Compound  Symmetry  System  Method  Remark  Result
scandium indium hafnium nitride ScIn2Hf4N7  C2/m  Pb_In defect, on 1 of 4 sublattice sites  LDA  -  electronic DOS in a window of about ±0.4 eV centered on the Fermi energy 0.191 states/eV per atom
NaLiTe  Pnma  (010) surface, 6.8 Å film  r2SCAN  -  surface energy γ 0.45 J/m^2
Hf2TiS4Se2  P-3m1  As substituting for Se, 1 in 8  rev-vdW-DF2  doubtful  substitution energy E_sub 1.94 eV
Cd7SnS2Se6  Cm  -  r2SCAN  -  unit-cell parameter a 26.26 Å; unit-cell edge length b 4.007 Å; cell length c 6.943 Å
iridium nickel silicide Ir3NiSi2  P-4m2  neutral Ir_Si defect, 24-atom simulation cell, with respect to the elemental phases  r2SCAN+rVV10  -  energy of formation 3.70 eV
intermetallic HfZr5In4  P4/mmm  (110) slab, 4.4-Å-thick slab  r2SCAN  -  workfunction 3.93 eV
niobium tungsten selenide Nb4WSe10  Cm  neutral V_Se defect (site 6 of 10), calculated in a cell of 45 atoms  r2SCAN+rVV10  -  average outward breathing displacement of the defect's nearest neighbours 0.262 Å; maximum host-atom displacement 0.587 Å
intermetallic WPt6Cu5  Cmmm  -  PBEsol  -  calculated E_gap 0.00 eV